With TM, we obtain for Cu₂TeSe₆ (space group P3̄1m, trigonal) (remark: doubtful) a density of states N(E) averaged over approximately E_F ± 0.2 eV of 0.585 states/eV per atom.
With HSE06, we obtain for Cu₄AgCo₃ (space group Pmm2, orthorhombic) a density of states N(E) averaged over approximately E_F ± 0.2 eV of 0.245 states/eV per atom, an electron spin polarization in an energy window around E_F of -14.56 % and a max. atomic spin moment m_s of 2.084 μB.
Calculations on Ag2CuIn (space group P4/mmm) with r2SCAN yield a density of states N(E) averaged over approximately E_F ± 0.2 eV of 0.278 states/eV per atom.
With LDA, we obtain for ZnIr₃W₂ (space group P4/mmm, tetragonal) a density of states N(E) averaged over approximately E_F ± 0.2 eV of 0.459 states/eV per atom.
Calculations on Al₂WTi₂ (space group C2/m, monoclinic) (under 5 GPa pressure) with r2SCAN yield a density of states N(E) averaged over approximately E_F ± 0.2 eV of 0.641 states/eV per atom.
Calculations on Rh2Pt7 (space group Fmmm) with SCAN+rVV10 yield a density of states N(E) averaged over approximately E_F ± 0.2 eV of 1.756 states/eV per atom.
With HSE06, we obtain for Al₄Rh₃Ru (space group P4/mmm, tetragonal) a density of states N(E) averaged over approximately E_F ± 0.2 eV of 0.141 states/eV per atom, an arithmetic mean of the Voigt and Reuss shear moduli of 130.9 GPa, a VRH-averaged elastic modulus E of 328.3 GPa, a second-order elastic constant C11 of 397.2 GPa, a second-order elastic constant C12 of 135.3 GPa and a second-order elastic constant C13 of 132.9 GPa.
With LDA, we obtain for Mo₃Ti₂ (space group R3̄m, rhombohedral) a density of states N(E) averaged over approximately E_F ± 0.2 eV of 0.911 states/eV per atom.
Calculations on Au₈Ti (space group I4/mmm, tetragonal) with PBEsol yield a density of states N(E) averaged over approximately E_F ± 0.2 eV of 0.727 states/eV per atom.
Calculations on GaCu₈ (space group I4/mmm, tetragonal) ([001] axis strained uniaxially by +1%) with WC yield a density of states N(E) averaged over approximately E_F ± 0.2 eV of 0.320 states/eV per atom.
With HSE06, we obtain for InCa₂ (space group Cmcm, orthorhombic) (remark: doubtful: the cell's symmetry or starting geometry may have kept it from a lower structure) a density of states N(E) averaged over approximately E_F ± 0.2 eV of 0.651 states/eV per atom.
Calculations on Zr₄O₂SbS (space group P6̄m2, hexagonal) (strained +2.25% in shear between [0001] and [11̄00]) with WC yield a density of states N(E) averaged over approximately E_F ± 0.2 eV of 0.514 states/eV per atom.
With rVV10, we obtain for GeSi8C (space group R3m) (on the lattice of SnSi8C) a density of states N(E) averaged over approximately E_F ± 0.2 eV of 0.048 states/eV per atom.
With r2SCAN, we obtain for Sc2Cu2Al2InSn (space group Cmmm) (+2.25% biaxial strain in the (100) plane) a density of states N(E) averaged over approximately E_F ± 0.2 eV of 0.416 states/eV per atom and an average in-plane normal stress (+ tensile, − compressive) of 3.268 GPa.
Calculations on Ca4AgPd3Zn2 (space group C2) with r2SCAN+rVV10 yield a density of states N(E) averaged over approximately E_F ± 0.2 eV of 0.426 states/eV per atom.
With r2SCAN+D3(BJ), we obtain for TiSe2 (space group R-3m) (at 4 GPa) a density of states N(E) averaged over approximately E_F ± 0.2 eV of 0.259 states/eV per atom and a Fermi-surface average of v_F of 4.016 10⁵ m/s.